DFT results

Formula, Space group, System, Theory, Remark, Substitution energy [eV]
1T-titanium(IV) sulfide, -, "Si on the Ti site, 1 in 9", optB88-vdW, doubtful: it includes the strain energy of another functional's geometry, 3.10
TiCu4, I4/m, "Mg substituting for Ti, 1 in 6", DFT-HSE06, -, -0.34
Sc4Hf3ZrN8 (scandium hafnium zirconium nitride), No. 166, "P on the N site (next to 2 Hf, 3 Sc and 1 Zr), 1 in 16", SevenNet-0 (machine-learned potential), -, 3.05
Pt2Te3 (platinum telluride), No. 166, "Cd on the Pt site (next to 3 Pt and 3 Te), 1 in 16", rVV10, -, 0.95
In2PBi, I-42d, "As substituting for Bi, 1 in 8", DFT-PBEsol, -, -0.39
MnSb2S4, No. 2, "Cl on the S site (site 2 of 4), 1 in 16", r²SCAN+rVV10, not the ground state, 0.37
3R-silver indium oxide, -, "Ca on the In site, 1 in 7", DFT-HSE06, doubtful: it includes the strain energy of another functional's geometry, -0.99
YCuSi (yttrium copper silicide), No. 129, "Pb on the Si site, 1 in 8", r²SCAN+rVV10+SOC, -, 0.80
AgZn2GaSe4 (silver zinc gallium selenide), No. 121, "Cl on the Se site, 1 in 16", DFT-r2SCAN, -, 0.98
Ti3Se2 (titanium selenide), No. 139, "P on the Se site, 1 in 10", rVV10, -, 0.56
Pt-Cu-Al compound Pt2Cu2Al, No. 166, "Pd on the Pt site, 1 in 14", DFT-PBEsol, -, 0.00
BaAs2P, No. 12, "S on the P site, 1 in 8", DFT-r2SCAN, -, 0.86
BeCdSe2 (beryllium cadmium selenide), No. 31, "Mg on the Be site, 1 in 8", PET-MAD-S 1.6+D3(BJ) (machine-learned potential), -, -1.06
CaCu2Sb2O4Se2, No. 12, "Ge on the Sb site, 1 in 8", r²SCAN+D3(BJ), -, 0.64
CuIn2AsSe2, No. 119, "Sb on the Se site, 1 in 10", SOGGA, -, 1.41
Mg2HfSnO6 (magnesium hafnium tin oxide), No. 146, "vanadium on the Hf site, 1 in 4", DFT-HSE06, doubtful: it includes the strain energy of another functional's geometry, 3.59